Computed values

rhombohedral cesium germanium trichloride by the Bethe-Salpeter equation (on r2SCAN's bands) => BSE-calculated electron–hole binding energy of the lowest-lying spin-singlet exciton 0.179 eV, energy of the first bright exciton relative to the lowest singlet exciton 0.000 meV, energy spacing from the lowest singlet exciton (S1) to the first nondark one 0.000 meV, total oscillator strength density of the lowest-lying bright exciton 0.56 per nm³, f_osc (first bright exciton, optimal polarization) 0.8 per nm³, E(S1) − E(T1) 80.9 meV
NiSiAs (space group Pbca) by r²SCAN => volume 14.6 Å³/atom
BiPaO4 (space group P4/nmm) by HSE => calculated minimum direct band gap 3.45 eV
IrMo6Si (space group Pm-3), wavelength: 633, thickness: 10 by r2SCAN, for the best-conducting or the mean polarisation => lowest plasmon energy for the most conductive or the average polarisation 18.10 eV